Simulation summary

Compound, Symmetry, System, Functional, Remark, Result, experiment
NbSBr₂, C2, -, MACE-MPA-0+D3(BJ) (machine-learned potential), -, volume 25.7 Å³ per atom, -
CoCuAl, I4mm, -, LDA, -, calculated band gap 0.00 eV, -
C₁₈H₁₀Cl₂P₂O₄, P2₁/c, -, rVV10, -, bulk modulus 14 GPa, -
In₂CuPd, P-6m2, -, HSE06, -, volume 18.4 Å³ per atom, -
Cu2Al3, P-3m1, -1.6% biaxial strain in the (10-10) plane, r2SCAN, -, "density of states within about 0.2 eV of the Fermi level 0.214 states/eV per atom; energy relative to the unstrained cell 5.660 meV/atom; mean in-plane stress, positive in tension -3.850 GPa", -
MgCaLi₂Cl₆, R3, -, r2SCAN, -, volume 21.7 Å³ per atom, -
rock-salt ZnS, -, -, HSE06, -, calculated band gap 0.72 eV, "ZnS (zincblende, F-43m): band gap 3.7 eV (300 K)"
PbPtBa, P2₁3, -, PET-MAD-S 1.6 (machine-learned potential), -, bulk modulus 45 GPa, -
TiScNa₂O₄, P2/m, +2.4% biaxial strain parallel to (001), r2SCAN, -, "largest spin moment on one atom 0.843 μB; energy relative to the unstrained cell -1.442 meV/atom; mean in-plane stress, positive in tension 5.106 GPa", -
Hg₂OS, I-42d, -, PBEsol, -, volume 21.2 Å³ per atom, -
Sc₅P₄S, I4/mmm, -, PBEsol, without LO-TO splitting, highest zone-center phonon frequency 339 cm⁻¹, -
Mo₄Cr₇HfV₂Ta₂, I-42m, -, PBEsol, -, volume 13.8 Å³ per atom, -
Al4BAs3Sb2, Cm, -, optB88-vdW, -, mean electron effective mass 0.28 electron masses, -
Sc₂ZnSe₄, R3m, -, r2SCAN+D3(BJ), -, formation energy -1.46 eV per atom, -
Ti₂V, Fd-3m, -, PBEsol, -, formation energy 0.46 eV per atom, -
GaLuB₂O₆, R-3, "+3% biaxial strain parallel to (0001), zero out-of-plane strain", SevenNet-0 (machine-learned potential), -, "energy relative to the unstrained cell 23.17 meV/atom; mean in-plane stress, positive in tension 11.56 GPa", -
Ag₂Pd₅Mg, I4/mmm, -, HSE06, without LO-TO splitting, highest zone-center phonon frequency 242 cm⁻¹, -
CuPtRhTi, Pmmm, at a pressure of 4.5 GPa, HISS, -, calculated band gap 0.00 eV, -
TaYO₄, Cmc2₁, +1.5% [001] uniaxial strain, HSE06, -, calculated band gap 5.07 eV, unstrained TaYO4 (phase not stated): optical gap 5.0 eV (luminescence excitation spectrum)
Ni₄B, R-3m, -, PBEsol+SOC, -, "largest spin moment on one atom 0.362 μB; largest orbital moment on one atom, in size 0.056 μB", -
ZnCu₂Pt₆, Fmmm, -, r2SCAN, -, volume 14.2 Å³ per atom, -
Co₃Fe₅Ti, Imm2, -, r2SCAN, doubtful, density of states within about 0.2 eV of the Fermi level 0.436 states/eV per atom; spin polarisation near the Fermi level -22.48 %; largest spin moment on one atom 2.871 μB, -
CuPo, F-43m, -, PBEsol, -, formation energy 0.24 eV per atom, -
Hg6Cu, R-3m, -, AM05, -, density of states within about 0.2 eV of the Fermi level 0.286 states/eV per atom, -